We ran DFT (PBE) on ZrHfN2 (space group P4/mmm) and found that its volume per atom is 12 Å^3/atom.
When Al1 Co1 Ir1 Ni1 (space group #47) is calculated with DFT (PBEsol), the average DOS within approximately ±0.2 eV of the Fermi level is 1.219 states/eV per atom, the average Fermi velocity is 2.538 10⁵ m/s, the spin polarisation near the Fermi level is -26.43 %, the highest spin magnetic moment among all atomic sites is 1.052 μ_B, the directionally averaged bare plasma frequency is 4.861 eV and the (ρλ)_avg over directions is 6.957 10⁻¹⁶ Ω m².